1. La2STe2 (R-3m): r2SCAN+D4 direction-averaged hole mass m_h (harmonic mean) 1.306 m0
2. BaMoO4 (I41/a), at 16 GPa: TASK (remark: doubtful) direction-averaged hole mass m_h (harmonic mean) 2.532 m0